First-principles data

r2SCAN run on GeSi3 in P-4m2, Zr-on-Ge substitution (Zr_Ge), alloy with ordered site occupancies finished: shortest Zr–Si bond length, q = 0 = 2.53 Å, off-center displacement of Zr (charge state 0) = 0.93 Å